DFT results

Crystal & System & Method & Remark & Thermochemical threshold energy at 0 K [eV] \\
\hline
the gas-phase ion-pair formation e⁻ + PtMe(cod) → PtMe⁻ + cod⁺ + e⁻ & cod: 1,5-cyclooctadiene & ωB97M-V//ωB97X-D3(BJ) & not checked against measurements & 9.36 \\